DFT results

a-Si20.9B5.7P5Li3.9O64.6; r2SCAN with HSE06's shift (remark: a learned potential made the glass); computed optical band gap Eg from the Tauc plot: 7.60 eV; refractive index n at λ = 633 nm: 1.470
a-La25.3Sr18.3O56.3; r2SCAN+rVV10 (remark: a learned potential made the glass); mass density: 5.411 g/cm³; elastic modulus: 58.5 GPa; mean coordination of the cations: 5.68; average bond length: 2.458 Å; ΔE_form: -3.34 eV atom⁻¹